First-principles data

compound	symmetry	system	theory	result
HeCoF3	I4/mcm, no. 140	temperature: 300	PET-OMat, anharmonic (SCPH), on a structure that the potential relaxed and DFT didn't	MLIP-based SCPH lowest static phonon frequency of the superlattice at room temperature 45 1/cm; static frequency of the softest cell-doubling mode at room temperature (SCPH, machine-learned potential) 45 1/cm; degree of anharmonicity σ at room temperature from SCPH with a machine-learning potential 0.49; SCPH phonon free energy at room temperature using a machine learning interatomic potential 3.6 meV per atom; temperature above which the structure is dynamically stable by SCPH with a machine-learning interatomic potential 0.0 K
KB2F7	Pca2_1, no. 29	temperature: 300	PET-MAD, anharmonic (SCPH), on a structure that the potential relaxed and DFT didn't	MLIP-based SCPH lowest static phonon frequency of the superlattice at room temperature -18 1/cm; static frequency of the softest cell-doubling mode at room temperature (SCPH, machine-learned potential) -18 1/cm; static SCPH frequency of the lowest zone-center optical mode (when polar) at room temperature using an MLIP -18 1/cm; σ^A (300 K, SCPH, MLIP, incl. zero-point motion) 0.34; anharmonicity measure σ^A at room temperature without zero-point motion (SCPH, machine-learned potential) 0.40
KCu3O4	P4/mmm, no. 123	temperature: 300	PET-OMat, anharmonic (SCPH), on a structure that the potential relaxed and DFT didn't	MLIP-based SCPH lowest static phonon frequency of the superlattice at room temperature 23 1/cm; static frequency of the softest cell-doubling mode at room temperature (SCPH, machine-learned potential) 23 1/cm; σ^A (300 K, SCPH, MLIP, incl. zero-point motion) 0.28; SCPH phonon free energy at room temperature using a machine learning interatomic potential 11.1 meV per atom; temperature above which the structure is dynamically stable by SCPH with a machine-learning interatomic potential 0.0 K; anharmonicity measure σ^A at room temperature without zero-point motion (SCPH, machine-learned potential) 0.27
BaCu2AcO5	P4/mmm, no. 123	temperature: 300	PET-OMat, anharmonic (SCPH), on a structure that the potential relaxed and DFT didn't	MLIP-based SCPH lowest static phonon frequency of the superlattice at room temperature -21 1/cm; static frequency of the softest cell-doubling mode at room temperature (SCPH, machine-learned potential) -21 1/cm; degree of anharmonicity σ at room temperature from SCPH with a machine-learning potential 0.28; temperature above which the structure is dynamically stable by SCPH with a machine-learning interatomic potential 400 K